DFT results

Ru(0001) with hcp-site O at one-quarter-monolayer coverage in a (2×2) arrangement, band of the rock of CH2 bonded to C and Zn (mixed with the rock of CH3 bonded to C; one mode per cell) at the reacting site after the step ZnEt2 → ZnEt* + Et*, slab model with a cell area of 1.0 nm² / rev-vdW-DF2 (remark: not checked against measurements; the product may have lower forms) / IIR per cell (E ⊥ surface) 0.0 km/mol
a-In–Ga–Zn–O with cation ratio In:Ga:Zn = 2:3:1, In atom (bonded to 6 O at 2.07 to 2.36 Å) (the lower in coupling of 2 such), defect-free quenched configuration #6 / r2SCAN meta-GGA (remark: such values missed their lab check, which had only other elements; a learned potential made the glass) / C_Q (e²qQ/h) of ¹¹⁵In -236 MHz / EFG asymmetry parameter η 0.60